Computed values

compound & case & method & remark & result \\
\hline
solid C3H12BN (SMILES [BH3-][N+](C)(C)C) & molecular crystal, space group R3m, 1 formula unit per primitive cell & PBE0-D4//rev-vdW-DF2 & the same calculation in rev-vdW-DF2 missed its lab check on differences between like compounds & ΔE_sub (static, no vibrations) 65.4 kJ mol⁻¹; molar enthalpy of sublimation at T = 298 K 59.8 kJ mol⁻¹; DFT-D4 dispersion term in the electronic sublimation energy 42.8 kJ mol⁻¹ \\
reaction Ir(MeCp)(chd)(g) → Ir(s) + chd(g) + cyclo[C(CH2)CHCHCHCH](g) + 1/2 H2(g) & chd: 1,3-cyclohexadiene & r²SCAN+rVV10//rev-vdW-DF2 & this method missed its lab check, putting depositions too far uphill & ΔE_elec of reaction 1.04 eV; Gibbs reaction energy at 200 °C, all gases at 1 bar each -0.31 eV; Gibbs reaction energy at 300 °C, all gases at 1 bar each -0.55 eV; Gibbs reaction energy at 400 °C, all gases at 1 bar each -0.80 eV \\